The (111) surface of Te (Pm-3m) (3.6 Å film) was studied in LDA, where its E_vac − E_F equals 4.25 eV. In experiments on Te (P3121), the work function is 4.73 eV (approximate, photoelectric threshold).